Au1 Cu2 Sb8 Y4 (space group I-42m) by r2SCAN -> calculated E$_g$^SOC 0.00 eV
TiMnPt2Ga2 (space group P-3m1) by r2SCAN -> calculated E$_g$^SOC 0.00 eV
Ir1 Mn1 O6 Pd1 (space group P-31c) by r2SCAN+U -> calculated E$_g$^SOC 0.00 eV
Y10Al3Sb3 (space group P-62m) by r2SCAN -> calculated E$_g$^SOC 0.00 eV
Bi2 C1 Hf3 (space group Immm) by r2SCAN+rVV10 -> calculated E$_g$^SOC 0.00 eV
Ce1 Pb2 Rb3 Se6 (space group C2/m) by r2SCAN+rVV10 -> calculated E$_g$^SOC 0.00 eV
At1 Cu1 O6 Sr2 (space group C2/m) by r2SCAN -> calculated E$_g$^SOC 0.00 eV
Bi3 Pt2 Te1 (space group P-3m1) by r2SCAN+rVV10 -> calculated E$_g$^SOC 0.00 eV
La2 Sn1 Te5 (space group Pbam) by HSE06 -> calculated E$_g$^SOC 0.00 eV
Ir1 N1 Si1 Sr1 (space group P4/nmm) by HSE06 -> calculated E$_g$^SOC 0.00 eV
Nb2 S1 Te2 (space group P2$_1$/m) by HSE06 -> calculated E$_g$^SOC 0.00 eV
Ba1 Pt1 Zn3 (space group Pm-3m) by r2SCAN -> calculated E$_g$^SOC 0.00 eV
As1 Pt3 Y1 (space group I4mm) by r2SCAN -> calculated E$_g$^SOC 0.00 eV
Cs1 Te4 Yb1 (space group P4/nbm) by r2SCAN+rVV10 -> calculated E$_g$^SOC 0.00 eV
Fe9 Nb1 Ta2 (space group R-3m) by r2SCAN -> calculated E$_g$^SOC 0.00 eV
LaNi2SnGe (space group P4/nmm) by r2SCAN -> calculated E$_g$^SOC 0.00 eV